DFT results

GW (G₀W₀@PBEsol) predicts that monoclinic Ba2LaNbO6 (C2/m, no. 12) has a calculated smallest direct gap of 4.721 eV.
DFT-LDA predicts that rhombohedral MgHgS2 (R3m, no. 160) (-2.4% uniaxial strain along [11-20]) has a calculated smallest direct gap of 0.624 eV.
DFT (PBEsol) gives Tl2Y2S3O (Pm) (-2% biaxial strain in the (001) plane) a calculated smallest direct gap of 1.759 eV.
PBEsol0 predicts that hexagonal WMoTe4 (P-6m2, no. 187) has a calculated smallest direct gap of 2.101 eV.
DFT (PBEsol) gives trigonal Ga5AlN6 (P3m1, no. 156) (+0.8% biaxial strain in the (0001) plane) a calculated smallest direct gap of 2.099 eV.
DFT (PBE) gives Al2SnO5 (P-1) (+1.6% biaxial strain in the (001) plane) a calculated smallest direct gap of 2.245 eV.
HSEsol gives orthorhombic KScZr2O6 (Amm2, no. 38) (at 16 GPa) a calculated smallest direct gap of 5.591 eV.
PBE0@PBE gives monoclinic RbBSe3 (P21/c, no. 14) (+0.8% biaxial strain in the (100) plane) a calculated smallest direct gap of 3.365 eV.
DFT (PBEsol) predicts that defect chalcopyrite HgAl2Te4 has a calculated smallest direct gap of 1.135 eV.
When unstrained Y2O3 (cubic, Ia-3) is measured, the band gap is 5.6 eV. HSE06@PBE predicts that orthorhombic Y2O3 (Pbcn, no. 60) (on the lattice of In2O3) has a calculated smallest direct gap of 6.354 eV.
HSE06 hybrid DFT predicts that orthorhombic HfTi3O8 (Cmmm, no. 65) (+1% biaxial strain in the (001) plane) has a calculated smallest direct gap of 3.661 eV.
As measured, ZnO (wurtzite, P63mc) at ambient pressure has a band gap of 3.2 eV. HSE06@PBE gives ZnO (at 20 GPa) a calculated smallest direct gap of 2.753 eV.
When unstrained AlN (2H, P63mc) is measured, the band gap is 6.2 eV (direct). HSE03 gives AlN (+0.75% biaxial strain in the (0001) plane) a calculated smallest direct gap of 5.130 eV.
DFT (PBE) predicts that tetragonal LiAg2SbI6 (P4/m, no. 83) has a calculated smallest direct gap of 0.244 eV.
HSE06@PBE predicts that cubic PbZrO3 (Pm-3m) has a calculated smallest direct gap of 3.495 eV.
In experiments on InF3 (R-3c) at ambient pressure, the band gap is 8.2 eV. HSE06@PBE gives rhombohedral InF3 (R-3c, no. 167) (at 15 GPa) a calculated smallest direct gap of 6.593 eV.
PBE0@PBE predicts that rhombohedral AuLi5Cl6 (R3, no. 146) (-1.2% uniaxial strain along [0001]) has a calculated smallest direct gap of 4.679 eV.
RPBE predicts that an ultrathin sheet of GeSe (-1.5% biaxial strain in its plane) has a calculated smallest direct gap of 0.779 eV.
DFT-LDA predicts that trigonal GeSiP2 (P3m1, no. 156) (at 1 GPa) has a calculated smallest direct gap of 0.782 eV.
WC predicts that Mg2Bi2O7 (C2/m) has a calculated smallest direct gap of 0.725 eV.
r2SCAN+D3(BJ) gives tetragonal Ga4P3As (P-4m2, no. 115) (-2.4% biaxial strain in the (001) plane, other dimensions held) a calculated smallest direct gap of 1.819 eV.
In the lab, unstrained TiO2 (anatase, I41/amd) shows a smallest direct gap of 3.5 eV. PBEsol+U predicts that TiO2 (Pca21) (on the lattice of HfO2) has a calculated smallest direct gap of 2.462 eV.
DFT (PBE) gives monoclinic GeSi3O8 (C2, no. 5) a calculated smallest direct gap of 4.839 eV.
Measurements on InGaO3 (β-Ga2O3 type, C2/m) find a band gap of 3.3 eV (approximate). HSEsol predicts that InGaO3 (Cm) has a calculated smallest direct gap of 2.649 eV.
DFT (PBEsol) predicts that orthorhombic CaSrTi2O6 (Amm2, no. 38) has a calculated smallest direct gap of 2.473 eV.
In the lab, unstrained WO3 (P21/c) shows a smallest direct gap of 3.5 eV (direct optical gap, photoelectrochemical). DFT (PBEsol) predicts that tetragonal WO3 (P4/nmm, no. 129) (-2% biaxial strain in the (001) plane) has a calculated smallest direct gap of 0.543 eV.
WC gives Zn2SSe (P-4m2) a calculated smallest direct gap of 1.318 eV.
In experiments on In2O3 (bixbyite, Ia-3), the band gap is 2.9 eV (direct). HSE06@PBE predicts that rhombohedral In2O3 (R-3, no. 148) has a calculated smallest direct gap of 2.652 eV.
HSE06@PBE gives monoclinic SnWS5 (C2, no. 5) a calculated smallest direct gap of 0.793 eV.
PBE0@PBE predicts that an ultrathin sheet of As2Se3 has a calculated smallest direct gap of 1.948 eV.
Experiment gives AgBr (phase not stated) a smallest direct gap of 4.44 eV (4.2 K, exciton peak plus binding energy, optical absorption). GFN1-xTB (tight binding) predicts that rocksalt AgBr has a calculated smallest direct gap of 3.076 eV.
In the lab, Al0.5In0.5N (alloy, wurtzite, P63mc) shows an optical gap of 2.56 eV (film, sputtered on sapphire, degenerate n-type 10^20-10^21 cm-3, Burstein-Moss shifted). DFT (PBEsol) predicts that orthorhombic AlInN2 (Cmmm, no. 65) (on the lattice of ScInN2) has a calculated smallest direct gap of 1.034 eV.